First-principles data

At the AM05 level, Ca2ZnGe (Fm-3m) shows a vL (polycrystal) of 4.715 km/s, an aggregate shear-wave velocity VS of 2.914 km/s and an elastic Debye temperature θD of 335.5 K.
According to PBEsol, FeCu3 (I4/mmm) (on the lattice of FeIr3) has a vL (polycrystal) of 3.855 km/s, an aggregate shear-wave velocity VS of 2.088 km/s and an elastic Debye temperature θD of 292.1 K.
At the PET-OMat-S (machine-learned potential) level, MoZn6 (Fm-3m) shows a vL (polycrystal) of 4.779 km/s, an aggregate shear-wave velocity VS of 2.754 km/s and an elastic Debye temperature θD of 358.2 K.
According to WC, BaPbGe2O6 (Fm-3m) has a vL (polycrystal) of 6.290 km/s, an aggregate shear-wave velocity VS of 3.767 km/s and an elastic Debye temperature θD of 546.2 K.
According to PBEsol, Ru2CoPt4Cu (P4/mmm) has a vL (polycrystal) of 5.042 km/s, an aggregate shear-wave velocity VS of 2.656 km/s and an elastic Debye temperature θD of 369.4 K.
According to PBEsol, Co5CuAl6 (Cmmm) has a vL (polycrystal) of 6.730 km/s, an aggregate shear-wave velocity VS of 3.547 km/s and an elastic Debye temperature θD of 522.8 K.
According to PET-OMat-S (machine-learned potential), Pt7Co (Fm-3m) has a vL (polycrystal) of 3.962 km/s, an aggregate shear-wave velocity VS of 1.797 km/s and an elastic Debye temperature θD of 243.7 K.
According to PBEsol, Ru2MoAl7Co (Cm) has a vL (polycrystal) of 6.539 km/s, an aggregate shear-wave velocity VS of 3.430 km/s and an elastic Debye temperature θD of 475.4 K.
At the PBEsol level, Zn3PbTe4 (P-43m) (constrained to the Cd3PbTe4 lattice) shows a vL (polycrystal) of 2.400 km/s, an aggregate shear-wave velocity VS of 1.214 km/s and an elastic Debye temperature θD of 121.3 K.
According to SevenNet-l3i5 (machine-learned potential), fcc palladium has a vL (polycrystal) of 4.554 km/s, an aggregate shear-wave velocity VS of 2.156 km/s and an elastic Debye temperature θD of 289.9 K. As measured, it has a longitudinal speed of sound of 4.372 km/s (polycrystal, 293 K), a transverse speed of sound of 1.9 km/s (fcc) and a Debye temperature of 274 K (low-temperature value).
According to r2SCAN, Li2GeTe3 (P1) has a vL (polycrystal) of 2.549 km/s, an aggregate shear-wave velocity VS of 1.381 km/s and an elastic Debye temperature θD of 148.6 K.
At the PBEsol level, titanium nitride (P-6m2) (constrained to the MoN lattice) shows a vL (polycrystal) of 9.107 km/s, an aggregate shear-wave velocity VS of 5.412 km/s and an elastic Debye temperature θD of 830.5 K. When unstrained TiN (B1, Fm-3m) is measured, the Debye temperature is 636 K (calorimetric, computed per mole of metal atoms, not per mole of all atoms, low-temperature specific heat). When unstrained TiN (Fm-3m) is measured, the longitudinal speed of sound is 9.4 km/s (Brillouin scattering) and the transverse speed of sound is 5.72 km/s (Brillouin scattering).